First-principles data

- SnBeK2Te4 [I-42m]: derived from AMSET without the carriers' screening of phonons (r²SCAN's bands fitted to HSE06's, with spin-orbit coupling), and from the phonons' Boltzmann equation (r²SCAN) maximum figure of merit zT under electron doping at room temperature based on the computed lattice thermal conductivity 0.0543
- BeZr3O [Cmcm]: r2SCAN magnetization M 0.0 μB per atom
- AlZr3O [Pm-3m], (110) surface: PBEsol E_vac − E_F 3.2 eV
- Al2Nb3TiC2 [P3m1]: phonons alone in PBEsol, at 300 K electronic mean free path ℓ at room temperature 7.7 nm
- CuPbAsO4 [P2/c]: r²SCAN+U+rVV10 G-modulus 19 GPa, E-modulus 51 GPa
- Al2Ti6C [Fm-3m], (311) surface: r2SCAN surface energy per unit area 2.1 J m⁻²
- MoBe [Cmcm], (150) surface: r2SCAN surface energy per unit area 3.5 J m⁻²
- NiAs-type rhodium monotelluride: r²SCAN+rVV10 current spin polarization P (majority minus minority) 0.00 %, rms electron velocity at the Fermi level 6.64 10⁵ m/s, smallest principal value of the plasma frequency tensor 5.20 eV, resistivity scaling figure of merit ρ_0 × λ 11.0 10⁻¹⁶ Ω m², ρλ figure of merit along the optimum axis 8.8 10⁻¹⁶ Ω m², ρλ figure of merit along the least favorable axis 12.5 10⁻¹⁶ Ω m²